First-principles data

ZnGa2GeN4 [Pmn21, no. 31], temperature: 600, bands: hse06, carriers: holes, doping: 19
functional: strained cells' levels (r2SCAN, without spin-orbit coupling)
valence-band deformation potential: 1.8 eV

sodium phosphide NaP5 [Pnma, no. 62]
functional: strained cells' levels (r2SCAN, without spin-orbit coupling)
valence-band deformation potential: 1.1 eV

NbI2Cl2 [Immm, no. 71]
functional: strained cells' levels (r2SCAN, without spin-orbit coupling)
valence-band deformation potential: 1.1 eV

MgAl2GeN4 [Pmn21, no. 31], temperature: 300, bands: hse06, carriers: holes, doping: 19
functional: strained cells' levels (r2SCAN, without spin-orbit coupling)
valence-band deformation potential: 4.0 eV

tetragonal chalcocite (copper(I) sulfide)
functional: strained cells' levels (r2SCAN, without spin-orbit coupling)
valence-band deformation potential: 2.6 eV

calcium cadmium oxide CaCd2O3 [Immm, no. 71]
functional: strained cells' levels (r2SCAN, without spin-orbit coupling)
valence-band deformation potential: 1.2 eV

thallium cadmium tin telluride Tl2CdSnTe4 [I-42m, no. 121], temperature: 900, bands: hse06, carriers: holes, doping: 19
functional: strained cells' levels (r2SCAN, without spin-orbit coupling)
valence-band deformation potential: 3.9 eV

GeSiS4 [I-4]
functional: strained cells' levels (r2SCAN, without spin-orbit coupling)
valence-band deformation potential: 1.0 eV